Computed values

crystal  symmetry  case  method  remark  result  lab value
Tb3GaO6  Cmc21, #36  (010) facet, top layer 2 O, then O, from the bulk band edges  hybrid DFT (HSE06)  4f levels left out  ionization energy 7.73 eV  -
rock-salt PbTe  Fm-3m  -  r2SCAN+rVV10  -  energy above hull 0.0 meV/atom; cohesive energy 3.29 eV/atom; density 8.13 g/cm³; formation energy with spin-orbit coupling -0.394 eV/atom  cohesive energy 465 kJ/mol (heats of formation), density 8.16 g/cm³ (altaite, 293 K), formation enthalpy -69.1 kJ/mol
WRu3  Pmmn  (100) surface, ending in WRu3 over WRu3  DFT (r2SCAN)  -  work function 4.65 eV  -
AuO  C2/c, #15  (11-1) facet, top layer O, then Au  DFT (r2SCAN)  -  work function 6.62 eV  -
barium hexafluorotitanate (BaTiF6)  R-3m, #166  F vacancy  hybrid DFT (HSE06)  -  transition level above valence band (+1/0) 5.37 eV; transition level below conduction band (+1/0) 1.35 eV  -
Cu2AlBSe4  I-4, #82  B vacancy  r2SCAN with HSE06 band edges  further charges may be stable  unpaired electrons (charge 0) 1; unpaired electrons (charge -1) 2; unpaired electrons (charge -2) 1; unpaired electrons (charge -3) 0.00  -
BaZnCl4  Pbcn  (010) surface, ending in 2 Cl over Zn, from the bulk band edges  r2SCAN+rVV10  -  ionization energy 7.89 eV  -
Ni2Sc2O7  Fd-3m, #227  Cl replacing O, Wyckoff position 48f (0.34, 0.12, 0.12)  r2SCAN with HSE06 band edges  further charges may be stable  transition level above valence band (+1/0) 1.97 eV; transition level below conduction band (+1/0) 0.03 eV  -